HSE06 gives a Si dangling bond (backed by three C) with added SH near the interface of nitrided SiO2 on the polar faces of 4H-SiC (0.7 Å into the 4H-SiC from interface 1, the Si face, (0001), of 4H-SiC against nitrided SiO2) (remark: one site in one model; shallow levels aren't counted; a lower structure may be missing; its depth differs with its charge) a stable charge state across the 4H-SiC band gap of 0.00 e.